According to PBEsol + non-self-consistent spin-orbit coupling on rescaled r²SCAN geometries, a free-standing 1.22 nm thick (100) film of PtAl in P213 (10 atomic layers, both faces Al/Pt-terminated and cut 0.92 Å above the next Al/Pt layer, with 4.2 F atoms/nm² adsorbed in an ordered layer on the top face, 300 K, current along the more conductive in-plane <100> axis) (remark: not checked against measurements) has a ballistic conductance per width G/W at -0.2 eV relative to the Fermi level of 4.88 G₀/nm, a ballistic conductance per width G/W at -0.1 eV relative to the Fermi level of 3.63 G₀/nm, a ballistic conductance per width G/W at +0.1 eV relative to the Fermi level of 4.40 G₀/nm and a ballistic conductance per width G/W at +0.2 eV relative to the Fermi level of 4.49 G₀/nm.
At the PBEsol on rescaled r²SCAN geometries level, a suspended (010)-oriented film, 0.2 nm in thickness, of Ru₂Si in #62 (1 monolayer, 300 K, transport along [001]) (remark: not checked against measurements) shows a ballistic conductance per width G/W at -0.2 eV relative to the Fermi level of 2.22 G₀/nm, a ballistic conductance per width G/W at -0.1 eV relative to the Fermi level of 2.32 G₀/nm, a ballistic conductance per width G/W at +0.1 eV relative to the Fermi level of 1.30 G₀/nm and a ballistic conductance per width G/W at +0.2 eV relative to the Fermi level of 2.04 G₀/nm.
According to RPBE on rescaled r²SCAN geometries, a suspended (001)-oriented film, 1.14 nm in thickness, of tantalum phosphide in #109 (asymmetric slab of 8 atomic layers, ordered N adlayer (9 atoms/nm²) on the Ta-terminated top surface, 300 K, transport along the lower-conductivity in-plane <100> direction) (remark: not checked against measurements) has a ballistic electrical conductance per unit transverse length of 4.95 G₀/nm, a ballistic conductance normalised to cross-sectional area of 0.334 ×10¹⁵ S/m², a ballistic conductance per unit area relative to bulk of 6.63 and a bulk-normalized conductivity (CRTA, same τ as bulk) of 4.70.
At the PBEsol on rescaled r²SCAN geometries level, a suspended (0001)-oriented film, 1.3 nm in thickness, of tantalum nitride in #187 (9 atomic planes, Ta termination on each side, ordered H adsorption on the top surface at 6.7 atoms nm⁻², [11̄00] transport at 300 K) (remark: not checked against measurements; a slightly lower magnetic state may exist) shows a ballistic electrical conductance per unit transverse length of 5.49 G₀/nm, a ballistic conductance normalised to cross-sectional area of 0.329 ×10¹⁵ S/m², a ballistic conductance per unit area relative to bulk of 7.10 and a bulk-normalized conductivity (CRTA, same τ as bulk) of 6.19.
According to PBEsol on rescaled r²SCAN geometries, a suspended (110)-oriented film, 4.09 nm in thickness, of tungsten disilicide in #139 (18-layer slab at 300 K, current in the [11̄1̄] direction) (remark: not checked against measurements) has a ballistic electrical conductance per unit transverse length of 12.8 G₀/nm, a ballistic conductance normalised to cross-sectional area of 0.242 ×10¹⁵ S/m², a ballistic conductance per unit area relative to bulk of 1.44 and a bulk-normalized conductivity (CRTA, same τ as bulk) of 0.895.
According to r2SCAN meta-GGA, a suspended (101̄0)-oriented film, 1.2 nm in thickness, of niobium disilicide in #180 (17 atomic layers, symmetric Si termination, as-cut d12 = 0.66 Å to the subsurface Si layer, T = 300 K, I ∥ [0001]) (remark: not checked against measurements) has a ballistic conductance per width G/W at -0.2 eV relative to the Fermi level of 3.47 G₀/nm, a ballistic conductance per width G/W at -0.1 eV relative to the Fermi level of 4.17 G₀/nm, a ballistic conductance per width G/W at +0.1 eV relative to the Fermi level of 4.70 G₀/nm and a ballistic conductance per width G/W at +0.2 eV relative to the Fermi level of 3.54 G₀/nm.
According to RPBE on rescaled r²SCAN geometries, a suspended (0001)-oriented film, 0.22 nm in thickness, of rhenium in #194 (1 monolayer, 300 K, transport along [112̄0]) (remark: not checked against measurements; the relaxation wasn't fully converged) has a ballistic conductance per width G/W at -0.2 eV relative to the Fermi level of 9.34 G₀/nm, a ballistic conductance per width G/W at -0.1 eV relative to the Fermi level of 9.29 G₀/nm, a ballistic conductance per width G/W at +0.1 eV relative to the Fermi level of 9.49 G₀/nm and a ballistic conductance per width G/W at +0.2 eV relative to the Fermi level of 9.55 G₀/nm.
At the RPBE on rescaled r²SCAN geometries level, a suspended (0001)-oriented film, 3.02 nm in thickness, of molybdenum phosphide in #187 (19 atomic planes, Mo termination on each side, ordered N adsorption on the top surface at 5.5 atoms nm⁻², [112̄0] transport at 300 K) (remark: not checked against measurements) shows a ballistic conductance per width G/W at -0.2 eV relative to the Fermi level of 19.1 G₀/nm, a ballistic conductance per width G/W at -0.1 eV relative to the Fermi level of 20.0 G₀/nm, a ballistic conductance per width G/W at +0.1 eV relative to the Fermi level of 18.9 G₀/nm and a ballistic conductance per width G/W at +0.2 eV relative to the Fermi level of 17.9 G₀/nm.
At the RPBE on rescaled r²SCAN geometries level, a suspended (001)-oriented film, 1.11 nm in thickness, of nickel monosilicide in #62 (conduction along [010] at 300 K, slab of 16 atomic layers cleaved to leave Si 0.59 Å above the underlying Ni plane on each face, ordered array of 5.9 Cl adatoms per nm² on the upper face) (remark: not checked against measurements) shows a ballistic electrical conductance per unit transverse length of 8.39 G₀/nm, a ballistic conductance normalised to cross-sectional area of 0.574 ×10¹⁵ S/m², a ballistic conductance per unit area relative to bulk of 1.02, a bulk-normalized conductivity (CRTA, same τ as bulk) of 0.870 and a ballistic conductance relative to the clean film along the same crystal direction of 1.10.
At the r2SCAN meta-GGA level, a free-standing 0.42 nm thick (110) film of OsSi in Pm-3m (2 atomic layers, 300 K, current along [001]) (remark: not checked against measurements) shows a ballistic conductance per width G/W at -0.2 eV relative to the Fermi level of 6.06 G₀/nm, a ballistic conductance per width G/W at -0.1 eV relative to the Fermi level of 5.83 G₀/nm, a ballistic conductance per width G/W at +0.1 eV relative to the Fermi level of 6.15 G₀/nm and a ballistic conductance per width G/W at +0.2 eV relative to the Fermi level of 6.21 G₀/nm.
At the PBEsol + non-self-consistent spin-orbit coupling on rescaled r²SCAN geometries level, a suspended (100)-oriented film, 0.75 nm in thickness, of OsAl in #221 (conduction along [011] at 300 K, 5 layers of atoms, each face ending in aluminum) (remark: not checked against measurements) shows a ballistic electrical conductance per unit transverse length of 5.24 G₀/nm, a ballistic conductance normalised to cross-sectional area of 0.542 ×10¹⁵ S/m², a ballistic conductance per unit area relative to bulk of 0.434 and a bulk-normalized conductivity (CRTA, same τ as bulk) of 0.443.
According to PBEsol + non-self-consistent spin-orbit coupling on rescaled r²SCAN geometries, a suspended (110)-oriented film, 4.91 nm in thickness, of molybdenum in #229 (22-layer slab at 300 K, current in the [001] direction) (remark: not checked against measurements) has a ballistic electrical conductance per unit transverse length of 79.8 G₀/nm, a ballistic conductance normalised to cross-sectional area of 1.27 ×10¹⁵ S/m², a ballistic conductance per unit area relative to bulk of 0.980 and a bulk-normalized conductivity (CRTA, same τ as bulk) of 0.898.
According to PBEsol + non-self-consistent spin-orbit coupling on rescaled r²SCAN geometries, a suspended (001)-oriented film, 1.17 nm in thickness, of tantalum arsenide in #109 (asymmetric slab of 8 atomic layers, ordered N adlayer (8.4 atoms/nm²) on the Ta-terminated top surface, 300 K, transport along the lower-conductivity in-plane <100> direction) (remark: not checked against measurements) has a ballistic conductance per width G/W at -0.2 eV relative to the Fermi level of 6.42 G₀/nm, a ballistic conductance per width G/W at -0.1 eV relative to the Fermi level of 6.22 G₀/nm, a ballistic conductance per width G/W at +0.1 eV relative to the Fermi level of 3.54 G₀/nm and a ballistic conductance per width G/W at +0.2 eV relative to the Fermi level of 2.78 G₀/nm.
According to PBEsol on rescaled r²SCAN geometries, a suspended (101)-oriented film, 1.12 nm in thickness, of dimolybdenum nitride in #141 (atomic layers: 18, termination: Mo on Mo/N (both surfaces), as-cut outer layer spacing: 0.94 Å, temperature: 300 K, current direction: [010]) (remark: not checked against measurements) has a ballistic conductance per width G/W at -0.2 eV relative to the Fermi level of 6.49 G₀/nm, a ballistic conductance per width G/W at -0.1 eV relative to the Fermi level of 6.03 G₀/nm, a ballistic conductance per width G/W at +0.1 eV relative to the Fermi level of 6.43 G₀/nm and a ballistic conductance per width G/W at +0.2 eV relative to the Fermi level of 6.37 G₀/nm.
According to PBEsol on rescaled r²SCAN geometries, a free-standing 2.39 nm thick (110) film of ScAl in Pm-3m (10 atomic layers, 300 K, current along [1-10]) (remark: not checked against measurements) has a ballistic conductance per width G/W at -0.2 eV relative to the Fermi level of 11.8 G₀/nm, a ballistic conductance per width G/W at -0.1 eV relative to the Fermi level of 11.1 G₀/nm, a ballistic conductance per width G/W at +0.1 eV relative to the Fermi level of 11.6 G₀/nm and a ballistic conductance per width G/W at +0.2 eV relative to the Fermi level of 12.4 G₀/nm.
At the r2SCAN meta-GGA level, a free-standing 1.87 nm thick (01-11) film of Ta2N in P-3m1 (24 atomic layers, both faces Ta-terminated and cut 0.18 Å above the next N layer, 300 K, current along [2-1-10]) (remark: not checked against measurements) shows a ballistic conductance per width G/W at -0.2 eV relative to the Fermi level of 11.1 G₀/nm, a ballistic conductance per width G/W at -0.1 eV relative to the Fermi level of 12.9 G₀/nm, a ballistic conductance per width G/W at +0.1 eV relative to the Fermi level of 15.2 G₀/nm and a ballistic conductance per width G/W at +0.2 eV relative to the Fermi level of 15.5 G₀/nm.
At the PBEsol on rescaled r²SCAN geometries level, a suspended (112̄0)-oriented film, 0.68 nm in thickness, of ruthenium in #194 (5-atomic-layer slab, ordered N adsorption on the top side at a coverage of 5 × 10¹⁴ atoms/cm², conduction along [11̄00] at 300 K) (remark: not checked against measurements; functionals differ widely on its moments) shows a ballistic electrical conductance per unit transverse length of 5.97 G₀/nm, a ballistic conductance normalised to cross-sectional area of 0.687 ×10¹⁵ S/m², a ballistic conductance per unit area relative to bulk of 0.485, a bulk-normalized conductivity (CRTA, same τ as bulk) of 0.159 and a ballistic conductance relative to the clean film along the same crystal direction of 0.837.
According to RPBE on rescaled r²SCAN geometries, a free-standing 2.96 nm thick (101) film of Pt2Si in I4/mmm (27 atomic layers, both faces Pt-terminated and cut 0.82 Å above the next Si layer, 300 K, current along [010]) (remark: not checked against measurements) has a ballistic conductance per width G/W at -0.2 eV relative to the Fermi level of 16.2 G₀/nm, a ballistic conductance per width G/W at -0.1 eV relative to the Fermi level of 15.7 G₀/nm, a ballistic conductance per width G/W at +0.1 eV relative to the Fermi level of 15.5 G₀/nm and a ballistic conductance per width G/W at +0.2 eV relative to the Fermi level of 15.8 G₀/nm.
According to RPBE on rescaled r²SCAN geometries, a suspended (112)-oriented film, 1.88 nm in thickness, of Al₃Hf in #139 (D0₂₂ structure, 8 atomic layers, 300 K, current along [111̄]) (remark: not checked against measurements) has a ballistic conductance per width G/W at -0.2 eV relative to the Fermi level of 9.16 G₀/nm, a ballistic conductance per width G/W at -0.1 eV relative to the Fermi level of 8.48 G₀/nm, a ballistic conductance per width G/W at +0.1 eV relative to the Fermi level of 8.57 G₀/nm and a ballistic conductance per width G/W at +0.2 eV relative to the Fermi level of 7.69 G₀/nm.
According to RPBE on rescaled r²SCAN geometries, a suspended (100)-oriented film, 0.23 nm in thickness, of hafnium nitride in #225 (1 monolayer, 300 K, transport along [001]) (remark: not checked against measurements; functionals differ widely on its moments) has a ballistic electrical conductance per unit transverse length of 3.08 G₀/nm, a ballistic conductance normalised to cross-sectional area of 1.05 ×10¹⁵ S/m², a ballistic conductance per unit area relative to bulk of 1.00, a bulk-normalized conductivity (CRTA, same τ as bulk) of 0.501 and a percentage of ballistic conductance carried by majority-spin electrons of 64 %.
At the RPBE on rescaled r²SCAN geometries level, a suspended (100)-oriented film, 1.1 nm in thickness, of copper dialuminide in #140 (ordered hydrogen adsorption at 3.5 atoms/nm² on the upper face of a slab of 11 atomic planes, each side ending in Al initially 1.09 Å from the Al plane beneath, conduction along [001] at 300 K) (remark: not checked against measurements; partly reconstructed from the ideal cut) shows a ballistic electrical conductance per unit transverse length of 11.7 G₀/nm, a ballistic conductance normalised to cross-sectional area of 0.808 ×10¹⁵ S/m², a ballistic conductance per unit area relative to bulk of 0.716, a bulk-normalized conductivity (CRTA, same τ as bulk) of 0.543 and a ballistic conductance relative to the clean film along the same crystal direction of 0.808.
At the RPBE on rescaled r²SCAN geometries level, a suspended (112)-oriented film, 1.13 nm in thickness, of niobium arsenide in #109 (10 atomic planes, asymmetric terminations, Nb-terminated upper surface with an ordered array of 3.2 Cl adatoms per nm², 300 K, current parallel to [111̄]) (remark: not checked against measurements; functionals differ widely on its moments; another spin state competes) shows a ballistic electrical conductance per unit transverse length of 2.85 G₀/nm, a ballistic conductance normalised to cross-sectional area of 0.194 ×10¹⁵ S/m², a ballistic conductance per unit area relative to bulk of 6.07, a bulk-normalized conductivity (CRTA, same τ as bulk) of 3.37, a percentage of ballistic conductance carried by majority-spin electrons of 52 % and a ballistic conductance relative to the clean film along the same crystal direction of 0.859.
According to PBEsol on rescaled r²SCAN geometries, a free-standing 1.24 nm thick (111) film of TiSi2 in Fddd (with a the shortest axis and c the longest, 20 atomic layers, both faces Si-terminated and cut 0.28 Å above the next Si layer, with 4.4 O atoms/nm² adsorbed in an ordered layer on the top face, 300 K, current along [10-1]) (remark: not checked against measurements; partly reconstructed from the ideal cut) has a ballistic electrical conductance per unit transverse length of 5.73 G₀/nm, a ballistic conductance normalised to cross-sectional area of 0.359 ×10¹⁵ S/m², a ballistic conductance per unit area relative to bulk of 0.614 and a bulk-normalized conductivity (CRTA, same τ as bulk) of 0.315.
According to PBEsol on rescaled r²SCAN geometries, a suspended (100)-oriented film, 0.67 nm in thickness, of niobium phosphide in #109 (4-atomic-layer slab, ordered N adsorption on the top side at a coverage of 2.6 × 10¹⁴ atoms/cm², conduction along [001] at 300 K) (remark: not checked against measurements; functionals differ widely on its moments) has a ballistic conductance per width G/W at -0.2 eV relative to the Fermi level of 1.11 G₀/nm, a ballistic conductance per width G/W at -0.1 eV relative to the Fermi level of 1.58 G₀/nm, a ballistic conductance per width G/W at +0.1 eV relative to the Fermi level of 2.19 G₀/nm and a ballistic conductance per width G/W at +0.2 eV relative to the Fermi level of 2.03 G₀/nm.